1. SnGeO4 [P321]: GGA-PBEsol hole conductivity effective mass (directional harmonic mean) 1.658 m_e
2. B2NP [P-6m2, no. 187], at 1.5 gigapascals: vdW-DF hole conductivity effective mass (directional harmonic mean) 0.155 m_e
3. VReSe4, 2D sheet, keeping the VReS4 lattice: GGA-PBEsol hole conductivity effective mass (directional harmonic mean) 1.237 m_e
4. InGa5P6 [P3m1, no. 156]: vdW-DF hole conductivity effective mass (directional harmonic mean) 0.223 m_e
5. In2Ga2SSe3 [P3m1, no. 156]: r²SCAN+D3(BJ)-ATM hole conductivity effective mass (directional harmonic mean) 0.307 m_e
6. Zr2TiSiO8 [I-4m2, no. 119]: r²SCAN hole conductivity effective mass (directional harmonic mean) 4.308 m_e
7. MgGe3O7 [C2, no. 5]: vdW-DF-cx hole conductivity effective mass (directional harmonic mean) 4.008 m_e
8. MoSeTe, 2D sheet, +1.5% in-plane uniaxial strain perpendicular to the shortest lattice vector, other dimensions fixed: GGA-PBE (remark: doubtful) hole conductivity effective mass (directional harmonic mean) 0.797 m_e